Computed values

Calculations on MoO2Cl2 adsorbed on a full inhibitor layer of butanoic acid (bound by nPrCOOH + OH* → C4H7O2* + H2O; 3.4 per nm²), less one molecule per cell, on amorphous SiO2 with 4.1×10¹⁴ OH/cm² (slab cell with a surface area of 1.45 nm²) with transition-state theory on optB88-vdW//r2SCAN+rVV10 (remark: not checked against measurements; one patch of a glass that a learned potential made; the slab has a lower form; with estimated vibrations) yield an Arrhenius activation energy for molecular desorption (400 °C) of 0.83 eV, a log10(k_des/s⁻¹) for molecular desorption at 250 °C of 10.0, a log10(k_des/s⁻¹) for molecular desorption at 400 °C of 11.8 and a log10(k_des/s⁻¹) for molecular desorption at 550 °C of 12.9.